Computed values

Within rev-vdW-DF2, Ir(CH2CHCH2)3* on CO-precovered Ir(111), 5.6 CO nm⁻² (1.61 nm² cell) (remark: this method missed its lab check on clean surfaces) is found to have an energy of adsorption (negative = exothermic) of -1.25 eV.
CH3CHCHC(CH3)O* on Al-terminated Ni2Al3(10-11) was studied in RPBE//rev-vdW-DF2 (remark: the same calculation in rev-vdW-DF2 missed its lab check), where its energy of adsorption (negative = exothermic) equals -2.00 eV and its energy of formation from CH4(g), H2O(g) and H2(g) equals 3.96 eV.